## additional N atom in a-TiN, mean value for the set of cells
r²SCAN results
remark: not checked against measurements; a most stable site has a host atom moved to another place, and a lower one may have been missed; exchange with the host's own atoms wasn't searched, and may be easier; a learned potential made the glass
zero-point energy correction to the activation energy for diffusion: -0.03 eV